DFT results

Calculations on Nb diffusion via vacancies in Al3Ru2 (I4/mmm) (on the Al sublattice, in a pair with one Al vacancy) with DFT (r2SCAN) (remark: not checked against measurements; a lower, disordered structure isn't counted) yield a vacancy–solute binding energy, positive for attraction of 0.08 eV.